Computed values

r2SCAN+rVV10 predicts that a wurtzite Al0.67Sc0.33N(0001) film sandwiched between two Pt(111) electrodes under short-circuit boundary conditions (8 cation planes thick, ordered alloy with zigzag chains of the rarer cation, fcc Pt strained to fit the film, single domain, with 1 N added for each outermost cation at its top interface, polarized toward the top interface, planes counted from the interface that the polarization points away from) (remark: not checked against measurements) has a DOS at the Fermi level in cation layer 1 of 0.020 per eV per cation, a DOS at the Fermi level in cation layer 2 of 0.0030 per eV per cation, a DOS at the Fermi level in cation layer 3 of 0.00035 per eV per cation, a DOS at the Fermi level in cation layer 4 of 6.8e-05 per eV per cation, a DOS at the Fermi level in cation layer 5 of 3.4e-05 per eV per cation and a DOS at the Fermi level in cation layer 6 of 0.00021 per eV per cation.
r2SCAN+rVV10 predicts that a short-circuited capacitor of (100)-oriented tetragonal Hf0.5Zr0.5O2 (space group P42/nmc) with (110)-oriented tungsten electrodes (8 cation planes thick, ordered alloy, clamped to the polar phase's lattice, pseudocubic indices, fourfold axis in the plane along the polar phase's long axis, bcc W strained to fit the film, abrupt single-domain model, planes counted from an interface, mean of both sides) (remark: not checked against measurements) has a DOS at the Fermi level in cation layer 1 of 0.18 per eV per cation, a DOS at the Fermi level in cation layer 2 of 0.013 per eV per cation, a DOS at the Fermi level in cation layer 3 of 0.000825 per eV per cation and a DOS at the Fermi level in cation layer 4 of 7.3e-05 per eV per cation.
r2SCAN+rVV10 predicts that a shorted capacitor of tetragonal (P4mm) PbZr0.5Ti0.5O3 (001) between MoO2-ended SrMoO3(001) electrodes (17 cation planes thick, ending in PbO, ordered alloy, cubic perovskite SrMoO3 strained to fit the film, abrupt single-domain model, planes counted from the interface that the polarization points away from) (remark: not checked against measurements) has a DOS at the Fermi level in cation layer 1 of 0.025 per eV per cation, a DOS at the Fermi level in cation layer 2 of 0.019 per eV per cation, a DOS at the Fermi level in cation layer 3 of 0.0011 per eV per cation, a DOS at the Fermi level in cation layer 4 of 0.00045 per eV per cation, a DOS at the Fermi level in cation layer 5 of 3e-05 per eV per cation and a DOS at the Fermi level in cation layer 6 of 1.4e-05 per eV per cation.
r2SCAN+rVV10 gives a wurtzite Al0.67Sc0.33N(0001) film sandwiched between two Al(111) electrodes under short-circuit boundary conditions (monodomain layer 10 cation planes thick, lower-fraction cation ordered into zigzag chains, abrupt junctions, fcc Al strained to be commensurate with the layer, plane index rising toward the interface P points to) (remark: not checked against measurements; an electrode reconstructed) a DOS at the Fermi level in cation layer 1 of 0.029 per eV per cation, a DOS at the Fermi level in cation layer 2 of 0.0038 per eV per cation, a DOS at the Fermi level in cation layer 3 of 0.00051 per eV per cation, a DOS at the Fermi level in cation layer 4 of 9.8e-05 per eV per cation, a DOS at the Fermi level in cation layer 5 of 2.1e-05 per eV per cation and a DOS at the Fermi level in cation layer 6 of 3.6e-05 per eV per cation.
r2SCAN+rVV10 predicts that a shorted thin-film capacitor of wurtzite-structured Al0.75Sc0.25N(0001) with Ta-terminated TaN(111) as top and bottom electrodes (thickness 8 cation layers, zigzag-chain ordering of the minority cation, B1-TaN strained to the film's in-plane lattice, single domain, abrupt interfaces, P pointing from the first layer to the last) (remark: not checked against measurements; an electrode reconstructed) has a DOS at the Fermi level in cation layer 1 of 0.020 per eV per cation, a DOS at the Fermi level in cation layer 2 of 0.0014 per eV per cation, a DOS at the Fermi level in cation layer 3 of 0.00020 per eV per cation, a DOS at the Fermi level in cation layer 4 of 2.3e-05 per eV per cation, a DOS at the Fermi level in cation layer 5 of 3.2e-05 per eV per cation and a DOS at the Fermi level in cation layer 6 of 0.00027 per eV per cation.
r2SCAN+rVV10 predicts that the short-circuited Fe/BaTiO3/Fe heterostructure (tetragonal P4mm film, all layers (001)-oriented) (17 cation planes thick, ending in BaO, bcc Fe strained to fit the film, abrupt single-domain model, planes counted from the interface that the polarization points away from) (remark: not checked against measurements) has a DOS at the Fermi level in cation layer 1 of 0.012 per eV per cation, a DOS at the Fermi level in cation layer 2 of 0.25 per eV per cation, a DOS at the Fermi level in cation layer 3 of 0.0023 per eV per cation, a DOS at the Fermi level in cation layer 4 of 0.12 per eV per cation, a DOS at the Fermi level in cation layer 5 of 0.0018 per eV per cation and a DOS at the Fermi level in cation layer 6 of 0.17 per eV per cation.
r2SCAN+rVV10 predicts that an MFM capacitor at V = 0 (film: Pca21 Hf0.5Zr0.5O2 (111), both electrodes: Ru (0001)) (6 cation planes thick, ordered alloy, hcp Ru strained to fit the film, abrupt single-domain model, polarization counted from cubic fluorite, with 1/2 O removed and 1/2 F added for each outermost cation at its top interface, polarized away from the top interface, planes counted from the interface that the polarization points away from) (remark: not checked against measurements) has a DOS at the Fermi level in cation layer 1 of 0.11 per eV per cation, a DOS at the Fermi level in cation layer 2 of 0.0055 per eV per cation, a DOS at the Fermi level in cation layer 3 of 0.00031 per eV per cation, a DOS at the Fermi level in cation layer 4 of 0.00038 per eV per cation, a DOS at the Fermi level in cation layer 5 of 0.0072 per eV per cation and a DOS at the Fermi level in cation layer 6 of 0.14 per eV per cation.
r2SCAN+rVV10 predicts that a shorted capacitor of wurtzite AlN (0001) between Ta(111) electrodes (8 cation planes thick, bcc Ta strained to fit the film, abrupt single-domain model, planes counted from the interface that the polarization points away from) (remark: not checked against measurements; an electrode reconstructed) has a DOS at the Fermi level in cation layer 1 of 0.0060 per eV per cation, a DOS at the Fermi level in cation layer 2 of 0.00072 per eV per cation, a DOS at the Fermi level in cation layer 3 of 7.2e-05 per eV per cation, a DOS at the Fermi level in cation layer 4 of 1.3e-05 per eV per cation, a DOS at the Fermi level in cation layer 5 of 7.7e-05 per eV per cation and a DOS at the Fermi level in cation layer 6 of 0.00047 per eV per cation.
r2SCAN+rVV10 predicts that the short-circuited Pt/PbTiO3/Pt heterostructure (tetragonal P4mm film, all layers (001)-oriented) (17 cation planes thick, ending in PbO, fcc Pt strained to fit the film, abrupt single-domain model, with Sr in place of all the outermost cations at its top interface, polarized away from the top interface, planes counted from the interface that the polarization points away from) (remark: not checked against measurements) has a DOS at the Fermi level in cation layer 1 of 0.024 per eV per cation, a DOS at the Fermi level in cation layer 2 of 0.0062 per eV per cation, a DOS at the Fermi level in cation layer 3 of 0.00043 per eV per cation, a DOS at the Fermi level in cation layer 4 of 0.00030 per eV per cation, a DOS at the Fermi level in cation layer 5 of 1.8e-05 per eV per cation and a DOS at the Fermi level in cation layer 6 of 1.6e-05 per eV per cation.
r2SCAN+rVV10 predicts that FE BaTiO3 (tetragonal, P4mm, (001) orientation) contacted on both sides by TiC(001) electrodes shorted together (17 cation planes thick, ending in TiO2, rock-salt TiC strained to fit the film, abrupt single-domain model, planes counted from the interface that the polarization points away from) (remark: not checked against measurements; the electrode is strained by up to 8.2%) has a DOS at the Fermi level in cation layer 1 of 0.077 per eV per cation, a DOS at the Fermi level in cation layer 2 of 0.0012 per eV per cation, a DOS at the Fermi level in cation layer 3 of 0.0053 per eV per cation, a DOS at the Fermi level in cation layer 4 of 8.2e-05 per eV per cation, a DOS at the Fermi level in cation layer 5 of 0.00041 per eV per cation and a DOS at the Fermi level in cation layer 6 of 5.7e-06 per eV per cation.
r2SCAN+rVV10 predicts that a short-circuited capacitor of tetragonal P4mm PbTiO3(001) with Rh-terminated RhAl(001) electrodes (16 cation planes thick, ending in TiO2 below and PbO above, CsCl-type RhAl strained to fit the film, abrupt single-domain model, polarized away from the top interface, planes counted from the interface that the polarization points away from) (remark: not checked against measurements; the electrode is strained by up to 7.8%) has a DOS at the Fermi level in cation layer 1 of 0.23 per eV per cation, a DOS at the Fermi level in cation layer 2 of 0.080 per eV per cation, a DOS at the Fermi level in cation layer 3 of 0.011 per eV per cation, a DOS at the Fermi level in cation layer 4 of 0.0036 per eV per cation, a DOS at the Fermi level in cation layer 5 of 0.00047 per eV per cation and a DOS at the Fermi level in cation layer 6 of 0.00020 per eV per cation.
r2SCAN+rVV10 gives an MFM capacitor at V = 0 (film: Pca21 Hf0.5Zr0.5O2 (001), both electrodes: Mo (110)) (8 cation planes thick, ordered alloy, bcc Mo strained to fit the film, abrupt single-domain model, polarization counted from cubic fluorite, with 1/2 O removed and 1/2 N added for each outermost cation at its top interface, polarized toward the top interface, planes counted from the interface that the polarization points away from) (remark: not checked against measurements) a DOS at the Fermi level in cation layer 1 of 0.10 per eV per cation, a DOS at the Fermi level in cation layer 2 of 0.0063 per eV per cation, a DOS at the Fermi level in cation layer 3 of 0.00034 per eV per cation, a DOS at the Fermi level in cation layer 4 of 3.1e-05 per eV per cation, a DOS at the Fermi level in cation layer 5 of 5.8e-05 per eV per cation and a DOS at the Fermi level in cation layer 6 of 0.00083 per eV per cation.